| formula | symmetry | case | functional | remark | result |
|---|---|---|---|---|---|
| Si8CGe7 | Pmm2 | - | DFT-PBEsol | - | electronic density of states near the Fermi level (within about 0.4 eV) 0.093 states/eV per atom |
| Sr₂CaTaO₆ | C2/m | - | SevenNet-0 (machine-learned potential) | - | V/N 15 Å^3/atom |
| Mn₇Fe₉ | Pm3̄m | Cr_Fe (next to 8 Fe), site fraction 1/18 | SevenNet-l3i5 (machine-learned potential) | - | ΔE_sub 0.1 eV |
| TiCu₄ | I4/m | - | LDA (VWN) | - | electronic density of states near the Fermi level (within about 0.4 eV) 0.564 states/eV per atom |
| Au₂Cu₃Al₂ | - | film with its surfaces parallel to the (001) planes, approximately 13 Å thick, indexed in the ordered unit cell, with Si on the outermost Al sites | HISS | - | computed band-gap energy 0.0 eV |
| NbW4 | C2/m | (100) surface, 19.4 Å film | r2SCAN+SOC | - | workfunction 4.4 eV |
| Hf3TaSe8 | - | neutral Se vacancy (site 1 of 4) in a sheet, 36-atom cell, from the pure elements | DFT-PBEsol | - | defect formation energy 2.8 eV |
| (110) La₃Zn₂ surface | I4/mmm | 7.9 Å thick layer | DFT-HSE06 | - | workfunction 3.0 eV |
| (100) CaMnIrGe₂ surface | I4̄m2 | 6.0 Å thick layer | HISS | doubtful: it includes the strain energy of another functional's geometry | specific surface energy 1.3 J/m² |
| MgZn₂SSe₂ | I4̄m2 | Te_Se, site fraction 1/10 | DFT-HSE06 | - | computed largest Eg near the Fermi energy 2.847 eV; computed highest occupied to lowest unoccupied eigenvalue gap 2.847 eV |
| Ca₄Bi₂Sb | I4̄2d | In_Bi, site fraction 1/8 | DFT-r2SCAN | - | cell length a 9.625 Å; unit cell dimension c 9.643 Å; ΔV_atom/V_atom 1.340 % |
| Ir₂CoZn | Cm | - | DFT-PBEsol | - | cell length a 4.661 Å; b-axis length 2.692 Å; unit cell dimension c 8.498 Å |
| ordered InAs₀.₅Sb₀.₅ | Pm | Si_Sb (site 3 of 3), site fraction 1/6 | DFT-HSE06 | doubtful: it includes the strain energy of another functional's geometry | ΔE_sub 1.4 eV |
| SnGeSi₂O₈ | Pm | N_O (site 2 of 8), with 12.5% nitrogen | DFT-PBEsol | - | net μ_spin per cell 1 μB; max. atomic spin moment ms 0.548 μB |
| MnCo₃Al₄ | P4/mmm | - | PET-OMat-S (machine-learned potential) | - | wavenumber of the lowest-lying optical phonon at the Brillouin zone centre (negative if imaginary) 125.0 cm^-1 |
| Ba₅Bi₂OTe | P4/mmm | P_Te, site fraction 1/4 | PET-OMat-S (machine-learned potential) | - | ΔE_sub 1.6 eV |
| Nb₂Cr₃Co | R3̄m | Ni_Co, site fraction 1/4 | DFT-r2SCAN | doubtful: a missing or small moment may come from starting with too little spin, or none | ΔE_sub -0.3 eV |
| ScPd₄As₂ | P4₂/mnm | Si_As, site fraction 1/8 | r2SCAN+SOC | - | electronic density of states near the Fermi level (within about 0.4 eV) 0.543 states/eV per atom |
| LaRhGa₄Si₂ | P4/mmm | - | DFT (LDA) | - | electronic density of states near the Fermi level (within about 0.4 eV) 0.357 states/eV per atom |
| LaTl₂BiSe₄ | P2/m | - | SOGGA11 | - | bulk modulus K 22 GPa |
| K₂Zn₂ScInCl₁₂ | C2 | - | DFT-r2SCAN | - | computed band-gap energy 4.4 eV |
| Fe₆Co₅Ni | P3̄m1 | - | EAM (force field) | - | wavenumber of the lowest-lying optical phonon at the Brillouin zone centre (negative if imaginary) 87.29 cm^-1 |
| V12AuGa3 | Pmmm | neutral V vacancy (site 3 of 5), 32-atom cell, from the pure elements | DFT-PBEsol | - | defect formation energy 2.0 eV |
| (010) SrSb₂ surface | P2₁/m | 6.5 Å thick layer | DFT-PBEsol | doubtful | electronic density of states near the Fermi level (within about 0.2 eV) 0.348 states/eV per atom |